Simulation summary

According to PET-OMAD-S (machine-learned potential), ordered InGa$_{0.5}$Al$_{0.5}$NP (No. 6) has a ΔE$_{f}$ of -0.22 eV per atom.
According to TM, La3Cu4Al2In2 (Fmm2) (remark: doubtful: it includes the strain energy of another functional's geometry) has a ΔE$_{f}$ of -0.30 eV per atom.
According to PET-OMat-S (machine-learned potential), CrTiSiN (No. 160) has a ΔE$_{f}$ of -0.71 eV per atom.
According to PET-OMAD-S (machine-learned potential), ZnIn$_{2}$GeN$_{4}$ (No. 121) has a ΔE$_{f}$ of -0.14 eV per atom.
At the vdW-DF2 level, V$_{2}$OH$_{2}$F$_{2}$ (No. 15) (remark: doubtful: it includes the strain energy of another functional's geometry) shows a ΔE$_{f}$ of -1.76 eV per atom.
According to DFT-PBEsol, Ca$_{2}$Ag$_{3}$AuGe$_{2}$S$_{4}$Se$_{4}$ (No. 3) (remark: doubtful: it relaxed to a cell whose proportions differ from the given one's by over 8%) has a ΔE$_{f}$ of -0.63 eV per atom.
According to TM, ordered Rb$_{2}$Al$_{2.5}$In$_{0.5}$ (No. 44) (remark: doubtful: it includes the strain energy of another functional's geometry) has a ΔE$_{f}$ of 0.09 eV per atom.
At the PET-OMAD-S (machine-learned potential) level, permingeatite (Cu$_{3}$SbSe$_{4}$) shows a ΔE$_{f}$ of -0.16 eV per atom. Experiment gives Cu3SbSe4 (I-42m) a formation enthalpy of -0.2314 eV/atom (298 K, EMF).
According to DFT-r2SCAN, Lu2Sc2Cu4O4SeS3 (I4mm) has a ΔE$_{f}$ of -2.13 eV per atom.
At the r²SCAN+D3(BJ)-ATM level, Sc2O (I41/amd) shows a ΔE$_{f}$ of -2.20 eV per atom.
At the DFT-r2SCAN level, Ti$_{2}$WGe$_{2}$ (No. 127) shows a ΔE$_{f}$ of -0.52 eV per atom.
At the MACE-MPA-0+D3(BJ) (machine-learned potential) level, Ga$_{2}$GeS (No. 122) shows a ΔE$_{f}$ of -0.31 eV per atom.